Computed values

- CmPd3, thin film exposing the (111) face, t ≈ 7 Å, Hf replacing the outermost Cm atoms: DFT (LDA) work function Φ 5.1 eV
- W2TiMoS8 (Pmm2), neutral S vacancy (next to 1 Mo and 2 W), 24-atom cell: r²SCAN+D3(BJ) electronic density of states near the Fermi level (within about 0.4 eV) 0.302 states/eV per atom
- ordered Sc0.625In0.25Al0.125N (C222, no. 21), neutral scandium vacancy (site 1 of 4), simulation box of 48 atoms: DFT-r2SCAN average outward displacement of the defect's nearest neighbors 0.157 Å, max. displacement of host atoms 0.219 Å
- barium titanate (BaTiO3) (C2/m, no. 12): HISS+SOC calculated energy band gap 6.2 eV [experiment: BaTiO3 (tetragonal, P4mm): band gap = 3.2 eV]
- Ba2Si (Pnma), (010) surface, 13.2 Å film: SevenNet-0+D3(BJ) (machine-learned potential) specific surface energy 0.5 J m-2
- TaIrCo (P63/mmc): N12 calculated energy band gap 0.0 eV
- FeAl2 (Fd-3m, no. 227), neutral iron vacancy, simulation box of 24 atoms: DFT-PBEsol electronic density of states near the Fermi level (within about 0.4 eV) 0.649 states/eV per atom, spin polarisation in the vicinity of the Fermi level -4.54 %, total magnetic moment per cell 2.418 Bohr magnetons, maximum site-projected spin moment 0.928 Bohr magnetons
- AsSeCl (P63mc, no. 186), 2D form, number of layers: 5: rVV10 cleaving energy 0.6 J m-2
- ordered Sc0.5Al0.5N (P-4m2, no. 115): DFT-r2SCAN Debye temperature (elastic) 635.0 K
- BaAu2InSn (P4/nmm, no. 129): DFT-PBEsol electronic density of states near the Fermi level (within about 0.2 eV) 0.570 states/eV per atom
- MgCu5 (P6/mmm, no. 191), zinc substitutional on magnesium, 1 out of 6: DFT-r2SCAN unit-cell parameter a 4.792 Å, c-axis lattice parameter 4.072 Å, mean dopant-site bond length (CN = 6) 2.655 Å, change in cell volume per atom -0.512 %
- ScNi2Al2 (P4/nmm, no. 129): SevenNet-0 (machine-learned potential) formation enthalpy -0.6 eV/atom